DFT results

HSE06 hybrid DFT run on ordered Hf0.5Zr0.5O2 (Pc), missing O atom, polar orthorhombic phase, Hf and Zr in alternate (001) planes, charge -1, spin 1/2, on the O site with 2 Hf and 2 Zr at a mean 2.19 Å, about C1 symmetry, nucleus: Zr with 6 O at 2.10 to 2.26 Å, 3.33 Å from the atom with the most spin (remark: hardly checked against measurements for such a metal; the orbital term is left out, and may be large; the isotropic part lacks core polarization) finished: Zr-91 spin-dipolar hyperfine constant A_dip (A∥ = A_iso + 2A_dip) = -6.60 MHz
r2SCAN on HSE06 geometries run on monoclinic ZrO2 (P21/c), vacancy of Zr, charge -3, spin 1/2, about C1 symmetry, nucleus: Zr with 7 O at 2.04 to 2.29 Å, 2.06 Å from the atom with the most spin (remark: this charge is never the stable one; the isotropic part lacks core polarization; in a test radical the isotropic part was over 25% off the all-electron value) finished: Zr-91 spin-dipolar hyperfine constant A_dip (A∥ = A_iso + 2A_dip) = -1.70 MHz
r2SCAN on HSE06 geometries run on quartz (silicon(IV) oxide) (P3_221), Zr substitutional on Si complexed with interstitial H, charge 0, spin 1/2, about C1 symmetry, nucleus: Zr with 4 O at 1.93 to 2.19 Å, part of the defect and with the most spin (remark: hardly checked against measurements for such a metal; this charge is never the stable one; the orbital term is left out, and may be large; the isotropic part lacks core polarization; in a test radical the isotropic part was over 25% off the all-electron value) finished: Zr-91 spin-dipolar hyperfine constant A_dip (A∥ = A_iso + 2A_dip) = -10.8 MHz
r2SCAN on HSE06 geometries run on zircon-type ZrSiO4, missing Si atom, charge -3, spin 1/2, about Cs symmetry, nucleus: Zr with 8 O at 2.06 to 2.27 Å, 2.06 Å from the atom with the most spin (remark: this charge is never the stable one; the isotropic part lacks core polarization; in a test radical the isotropic part was over 25% off the all-electron value) finished: Zr-91 spin-dipolar hyperfine constant A_dip (A∥ = A_iso + 2A_dip) = -2.88 MHz